Simulation summary

Crystal, Space group, Case, Theory, Remark, Result, measured
BaTaO3, Pm-3m, -, r2SCAN, -, mean atomic volume 13.7 Å³ per atom, -
MgAl₂Si₂, I4̄2d, -, r2SCAN, -, mean atomic volume 20.8 Å³ per atom, -
BiTeI, P3̄m1, -, optB86b-vdW, -, calculated energy band gap 0.77 eV, "BiTeI (P3m1): optical gap 0.46 eV (E parallel to c, possibly direct transition)"
Pb₄SnSe₅, I4/m, -, r²SCAN+rVV10, -, net magnetization 0.00 μ_B/atom, -
SrLaPt₂Si₂, P6̄m2, -, r2SCAN, -, net magnetization 0.00 μ_B/atom, -
ScGeB, I41md, -, r2SCAN, -, ρ_calc 5.19 g/cm3; formation energy ΔE_cp relative to the most competing phases 264 meV atom⁻¹; cohesive energy E_c 5.17 eV/atom; total density of states (TDOS) at E_F 0.08 per eV per atom, -
Nb₅W, P3̄m1, -, linear response in PBEsol, -, electron-phonon coupling strength 0.86, -
HoMgO₃, Pnma, element: O, "r²SCAN, harmonic", -, 1D u_rms(O) at 298 K (r2SCAN) 0.082 Å, -
Li4UO5, I4/m, -, r²SCAN+rVV10, -, net magnetization 0.00 μ_B/atom, -
CuScTeSe, P2₁/m, temperature: 300, "self-consistent phonons (a learned potential corrected by PBEsol, on DFT's structure as the potential relaxed it when warm)", -, "static frequency of the softest superlattice mode at 300 K from SCPH using an interatomic potential corrected to PBEsol 22 cm-1; static SCPH frequency of the lowest cell-doubling mode at 300 K with a PBEsol-corrected potential 25 cm-1; static frequency ω of the lowest-lying q = 0 optical phonon at T = 300 K by SCPH on a PBEsol-corrected potential 68 cm-1; degree of anharmonicity at 300 K with zero-point vibrations included, from SCPH using a PBEsol-corrected machine-learning potential 0.28; atomic volume at 300 K from SCPH with a PBEsol-corrected machine-learning potential 23.96 Å³ per atom; lattice vibrational contribution to the free energy at 300 K within SCPH on a PBEsol-corrected potential -34.2 meV atom⁻¹", -
SrAs₂, C2/m, -, "a learned potential, on a structure that the potential relaxed and DFT didn't", -, "volume after relaxation with a machine-learning interatomic potential instead of DFT 27.39 Å³ per atom; MLIP formation energy (MLIP-relaxed structure, no DFT relaxation) -0.791 eV/atom; MLIP energy above competing phases (MLIP-relaxed structure, no DFT relaxation) 104 meV atom⁻¹", -
ScBeC, P6₃/mmc, -, PBE, -, net magnetization 0.00 μ_B/atom, -
Ca₂Ti₃O₈, C2/m, -, HSE06, -, calculated energy band gap 4.42 eV, -
Mg₂Ga₂Al, I4/mmm, -, r2SCAN, -, net magnetization 0.00 μ_B/atom, -
Ba₂NiRhN₂, Pmmm, -, r2SCAN, -, "line resistivity at 8 nm linewidth and 300 K (square cross-section, r2SCAN) 8.0 μΩ·cm", -
Pr₄O₅Se, Cm, -, r2SCAN, 4f levels left out, calculated energy band gap 3.34 eV, -
AgTaO₃, Pm3̄m, -, r²SCAN+rVV10, -, effective mass of electrons 0.40 m_0, -
Hg₂BrF, I4mm, -, r²SCAN+rVV10, -, ΔE_f -0.84 eV/atom, -
TlIrI6, R-3m, -, r²SCAN with spin-orbit coupling, -, "signed inversion gap at the r2SCAN level (positive if normal, negative if inverted) 0.39 eV", -
SrCaTl₁₄, P4mm, -, r2SCAN, -, ρ_calc 10.50 g/cm3; formation energy ΔE_cp relative to the most competing phases 18 meV atom⁻¹; cohesive energy E_c 2.20 eV/atom; total density of states (TDOS) at E_F 0.47 per eV per atom, -
KNa₅Te₃, I4̄m2, -, r²SCAN+rVV10, -, mean atomic volume 33.8 Å³ per atom, -
GaTeI, Pnnm, -, r²SCAN+D4, -, electron effective mass for density of states calculations 0.98 m_0; minimum interband spacing to the next-higher band over near-edge electron states 0.00 eV; lightest principal electron mass 0.23 m_0; electron effective mass in the heaviest direction 1.35 m_0; CB to CB+1 separation ΔE at the CBM k-point 0.12 eV; hole DOS mass 2.29 m_0, -
Tl₃Sb, R3̄c, -, r2SCAN, -, mean atomic volume 31.0 Å³ per atom, -
CsPdPtSe₃, C2/m, "gap: own, wavelength: 589, thickness: 500", r²SCAN+rVV10, -, birefringence at a wavelength of 589 nm 0.388, -
K₂Sn₂O₃, I2₁3, -, HSE06, -, calculated min. direct gap 1.89 eV; bandgap calculated with spin–orbit coupling (SOC) 1.76 eV, -
LuI₂Br, P1̄, -, HSE06, -, calculated min. direct gap 4.36 eV, -
InP, -, -, "r²SCAN+rVV10 with independent particles and G0W0's gap, at 1064 nm", -, birefringence Δn at 1064 nm for a photon energy below the direct gap 0.000; refractive index n at 1064 nm (below the direct band gap) 3.15, -
Ni₂ZnSi, Fm3̄m, -, r2SCAN, -, net magnetization 0.00 μ_B/atom, -
KAg₂SbS₄, I4̄2m, -, "r²SCAN, of the electrons alone", -, optical index n 2.431; Δn 0.212, -
LiBa2YPb2, P-4m2, -, r²SCAN with spin-orbit coupling, -, r2SCAN+SOC band gap 0.00 eV, -
CsLiBi₂, R3̄m, -, r2SCAN, -, ρ_calc 5.46 g/cm3; formation energy ΔE_cp relative to the most competing phases 124 meV atom⁻¹; cohesive energy E_c 2.07 eV/atom; total density of states (TDOS) at E_F 0.36 per eV per atom, -
cubic PbTiO₃, Pm3̄m, -, r²SCAN+rVV10, -, net magnetization 0.00 μ_B/atom, -